Calculated properties

1. germanium carbide [No. 40]: r²SCAN density of states N(E) averaged over approximately EF ± 0.4 eV 0.213 states/eV per atom, max. Γ phonon freq. (computed cell) 1377 1/cm